Computed values

RPBE ΔSCF on r2SCAN+rVV10 geometries run on pristine TiN (100) facet, surface Ti atom (bonded to 5 N, and to O of the adsorbate; 0.5 Å above the adsorbate-free surface's top heavy atom) beside adsorbed atomic O, coverage 0.86 per nm² (remark: its lab check passed, but had no case like this; a bond of the surface opens) finished: binding energy offset of the titanium 2p3/2 photoemission peak from the substrate's own peak = 0.27 eV
PBEsol ΔSCF on r2SCAN+rVV10 geometries run on bare (001) surface of C54-TiSi2, surface Ti atom (bonded to 7 Si, and to N of the adsorbate; level with the adsorbate-free surface's top heavy atom) beside intact adsorbed aniline, coverage 0.64 per nm² (remark: its lab check passed, but had no case like this; the thin slab distorts; the surface is metastable, as it has a lower form; a bond of the surface opens) finished: binding energy offset of the titanium 2p3/2 photoemission peak from the substrate's own peak = 0.52 eV